First-principles data

Sb solute at the Σ9(221)[1$\bar{1}$0] STGB in fcc Cu, solute at its minimum-energy site, area per solute 0.77 nm² by DFT (r2SCAN) → closest Sb-Cu separation at the solute atom 2.56 Å, net atomic charge of the Sb solute (Bader) 0.07 e, V$_{Voronoi}$ of the Sb solute 13.7 Å^3